Crystal & Symmetry & System & Functional & Remark & Result \\
\hline
Bi3InMo2O12 & C2/c & (010) surface, ending in 4 O over 2 Mo, Bi, 4 O (out of 6 O), 2 O (out of 6 O), 2 Bi, In and 2 O & r²SCAN & - & surface energy 0.63 J/m2 \\
alpha-quartz SiO$_2$ & P3$_2$21 & (Mg$_{\mathrm{Si}}$ + Cu$_{\mathrm{i}}$) complex & HSE & the host may rearrange around Mg_Si–Cu_i(-3); Mg_Si–Cu_i(-3) may not be converged; Mg_Si–Cu_i can rearrange into a lower defect & net spin moment (charge -3) 0 μB \\
ordered Hf$_{0.375}$Zr$_{0.625}$N & R-3m & (01-12)-oriented surface, outermost layer HfZr$_3$N$_4$, subsurface Hf$_2$Zr$_2$N$_4$ and, on the other side, outermost layer Hf$_2$Zr$_2$N$_4$, subsurface HfZr$_3$N$_4$ & r²SCAN & - & mean surface energy 1.62 J/m²; mean tensile surface stress averaged over directions 3.5 N/m \\
ordered Hg$_{0.25}$Cd$_{0.75}$Te & P-4m2 & Li$_{\mathrm{Cd}}$ defect, Wyckoff position 1d (0, 0, 0.5) & r2SCAN+rVV10 with HSE06 band edges & - & transition level above valence band (0/-1) 0.03 eV; transition level below conduction band (0/-1) 1.08 eV \\
α-KHF2 & I4/mcm & S on F's site & r2SCAN with HSE06 band edges & further charges may be stable & transition level above valence band (0/-1) 5.26 eV; transition level below conduction band (0/-1) 4.14 eV \\
Mn$_3$Si & Pmmn & (001)-oriented surface, outermost layer 2 Mn, subsurface Si & r²SCAN & - & work function 4.19 eV \\
Cu$_2$GaBS$_4$ & I-4 & (101)-oriented surface, outermost layer S, subsurface B, S and Ga, from the bulk band edges & HSE & - & electron affinity 3.17 eV \\
Cu$_5$Sc$_5$O$_{13}$ & P1 & (211)-oriented surface, outermost layer O, subsurface 3 O, from the bulk band edges & HSE & - & ionization energy 5.33 eV \\
Ba$_3$Ru$_2$O$_7$ & I4/mmm & (103)-oriented surface, outermost layer O, subsurface Ba and RuO and, on the other side, outermost layer O, subsurface RuO & r²SCAN & - & mean surface energy 1.24 J/m²; mean tensile surface stress averaged over directions 0.4 N/m \\
CaPdSn & Pnma & (100)-oriented surface, outermost layer Ca, subsurface Sn & r²SCAN & - & tensile surface stress averaged over directions 0.8 N/m \\
Cu$_2$HgSiTe$_3$Se & Cm & (110)-oriented surface, outermost layer a half-occupied layer of Hg, subsurface Te, Cu and Se, from the bulk band edges & r2SCAN+rVV10 & - & ionization energy 4.45 eV \\
Nb$_2$Be$_{17}$ & R-3m & (01-12)-oriented surface, outermost layer 3 Be, subsurface NbBe$_3$ & r²SCAN & - & work function 4.60 eV \\
cubic Y2O3 & Ia-3 & O vacancy & r²SCAN & at or just beyond a band edge in HSE06 & transition level above valence band (-1/-2) 5.12 eV \\
κ-Zr$_9$Mo$_4$O$_3$ & - & V$_{\mathrm{Zr}}^{0}$ defect, Wyck. 6h, x/a = 0.45, y/b = 0.91, z/c = 0.25, Zr-rich chemical potentials & r²SCAN & - & unrelaxed formation energy 3.40 eV; change of net moment 0.0 μB \\
MgNbRu2 & P4/mmm & (101) surface, ending in Mg over Ru & r²SCAN & - & work function 3.84 eV \\
Y$_4$Se$_2$S & R-3m & (10-17)-oriented surface, outermost layer Y$_2$Se, subsurface S & r2SCAN+rVV10 & - & work function 2.90 eV \\